{"formula": "OH-bearing amorphous Al2O3 in reconstructed form, with OH exchanged for F at 5.4 per nm²", "case": "recoil ejection of AlF from the surface, outward normal recoil direction for the entire AlF unit, held by 2 Al-O and 2 Al-F bonds to the surface, Al 1.39 Å below the uppermost atom, 1.11 nm² slab at 0 K", "xc": "DFT-r2SCAN", "remark": "a learned potential made the glass", "mean Al-O bond length between it and the substrate before the kick [Å]": 1.82, "mean Al-F bond length between it and the substrate before the kick [Å]": 1.80, "length of the group's internal Al-F bond before the kick [Å]": 1.71, "pre-recoil total Bader charge of the fragment [e]": 1.67, "q_Bader of the kicked Al (before the kick) [e]": 2.52, "pre-recoil average Bader net charge of the fluorine atoms bonded to it [e]": -0.88}
{"formula": "m-hafnium dioxide", "case": "Nb replacing Hf paired with F replacing O, charge 0, spin 1, on the O site with 3 Hf at a mean 2.08 Å, about C1 symmetry, nucleus: Hf with 7 O at 2.02 to 2.26 Å, 3.92 Å from the atom with the most spin", "xc": "DFT-HSE06", "spin density integrated over the atom's Voronoi cell [electrons]": 0.011, "atomic d spin population ρ_d (PAW sphere) [electrons]": 0.010}